Computed values

crystal	system	functional	remark	hopping distance for the barrier crossing [Å]	largest shift in position of a glass atom from before to after the hop [Å]	migration energy Em for that individual jump from its shallower side, computed with coarser settings [eV]	ΔE‡ for that one hop from the deeper to the shallower site (coarser settings) [eV]
a-Na₂Si₂O₅	one H2O molecule, at one cell's bottleneck, in a ring of 1 Na, 6 Si and 7 O atoms, centred 1.18 Å from the nearest atom of the undisturbed glass, closest contact H to O 1.43 Å	r2SCAN+rVV10	a learned potential made the glass; bonds of the glass change; for the intact gas, which may also react with the glass; one of the path's saddles is unconfirmed, so the barrier may be too low; a lower path may be missing	2.8	1.5	0.31	0.75